Calculated properties

At the RPBE level, Cl substituting for Al at the coincidence interface of NiAl(110) with Ta-terminated WC-type TaN(0001) (A = 1.51 nm² per solute, coincidence lattice of 13:20 surface meshes, azimuthal rotation 16.1°, TaN strained by 1.5% and -0.6%) (remark: the same calculation in r2SCAN missed its lab check; an idealized interface, with no sites tried inside the TaN; the conductor would break within itself first) shows a Rice-Wang embrittlement energy per solute atom, signed negative for embrittlers and positive for cohesion enhancers, solute ending up on the NiAl fracture surface of -2.15 eV.